Calculated properties

Compound	Space group	Case	Method	Remark	Voronoi atomic spin population ρ [electrons]
cubic diamond (C)	-	B–Sn defect pair (B$_\text{C}$–Sn$_\text{C}$), charge 0, spin 1/2, about C3v symmetry, nucleus: Sn with 6 C at 1.89 to 2.56 Å and 1 B at 1.94 Å, part of the defect, 1.94 Å from the atom with the most spin	PBEsol on HSE06 geometries	-	0.146
2H-AlN	-	Ca–vacancy defect pair (Ca$_\text{Al}$–V$_\text{N}$), charge -1, spin 1/2, about C1 symmetry, nucleus: Al with 3 N at 1.88 to 1.94 Å, 3.17 Å from the atom with the most spin	r²SCAN on HSE06 geometries	-	0.120
diamond cubic Si	Fd-3m, No. 227	Pt–Se defect pair (Pt$_\text{Si}$–Se$_\text{Si}$), charge 0, spin 1, about C3v symmetry, nucleus: Si with 4 Si at 2.36 Å, 5.94 Å from the atom with the most spin, mean of 6 alike	r²SCAN on HSE06 geometries	the ground state is unsure; sensitive to the k-mesh	0.038
cubic GaAs	-	Ga–H defect pair (Ga$_\text{As}$–H$_\text{i}$), charge 0, spin 1/2, about Cs symmetry, nucleus: Ga with 4 As at 2.45 to 2.47 Å, 6.22 Å from the atom with the most spin, mean of 2 alike	r²SCAN on HSE06 geometries	-	0.017
ferroelectric orthorhombic HfO$_2$	-	F–Sr defect pair (F$_\text{O}$–Sr$_\text{Hf}$), charge 0, spin 1/2, on the O site with 3 Hf at a mean 2.10 Å, about C1 symmetry, nucleus: Hf with 7 O at 2.02 to 2.27 Å, 2.08 Å from the atom with the most spin	PBEsol on HSE06 geometries	this charge is never the stable one; the electron may be partly the host's own	-0.009
A-type La$_2$O$_3$	-	N–Si defect pair (N$_\text{O}$–Si$_\text{La}$), charge -1, spin 1/2, on the O site with 4 La at a mean 2.39 Å, about C1 symmetry, nucleus: La with 7 O at 2.40 to 2.91 Å, 3.81 Å from the atom with the most spin	PBEsol on HSE06 geometries	this charge is never the stable one; the cell is far too small for this state	0.117
3C-SiC	-	Pt replacing Si (Pt$_\text{Si}$), 3C polytype, charge -1, spin 3/2, about Td symmetry, nucleus: C with 3 Si at 1.85 Å and 1 Pt at 2.07 Å, 2.07 Å from the atom with the most spin, mean of 4 alike	r²SCAN on HSE06 geometries	-	0.261
rutile SnO$_2$	P4$_2$/mnm, No. 136	Ga–H defect pair (Ga$_\text{Sn}$–H$_\text{i}$), charge +1, spin 1/2, about C1 symmetry, nucleus: Sn with 6 O at 2.00 to 2.18 Å, 2.18 Å from the atom with the most spin	r²SCAN on HSE06 geometries	-	-0.007